Simulation summary

| Formula | Case | Method | Remark | E(+2/+1) − E_V, with E_V of amorphous ZrO₂ [eV] |
|---|---|---|---|---|
| F-decorated O vacancy near the interface of amorphous ZrO₂ on amorphous Al₂O₃ | 0.1 Å from interface 1 on the amorphous Al₂O₃ side | TASK | one site in one model; one charge is only metastable; the glass itself may hold the carrier; the same calculation in HSE06 missed its lab check | -0.25 |